| compound | space group | case | method | remark | result |
|---|---|---|---|---|---|
| 4H-SiC | P6_3mc, no. 186 | Mg-vacancy pair (Mg_Si–V_Si), on two quasi-cubic Si lattice sites, total spin moment 1 μB in the +1 charge state and 0 μB in the 0 charge state | DFT-r2SCAN | the spin is unsure; may be a broken-symmetry spin state; the same atoms are lower as another defect | mass-weighted structural difference ΔQ = (Σ m_i ΔR_i²)^½ between charge states +1 and 0 0.74 amu^½ Å; maximum ionic displacement between the +1 and 0 charge states 0.09 Å |
| bare NiAl(110) surface | - | surface Al atom (bonded to 6 Ni and 4 Al, and to Cl and W of the adsorbate; 0.1 Å above the adsorbate-free surface's top heavy atom) beside intact adsorbed WCl6, at a coverage of 1.08/nm² | r2SCAN+rVV10 | partly dissociated, with a bond stretched by over 18%; may be in another magnetic state; at best metastable, as a reacted form is lower | min. Al-Ni bond distance 2.46 Å; length of the longest aluminum–nickel bond 2.57 Å; shortest Al–Al bond length 2.88 Å; longest Al–Al bond length 3.02 Å; Al–Cl bond length to the adsorbate 2.35 Å; Al–W bond length to the adsorbate 3.04 Å |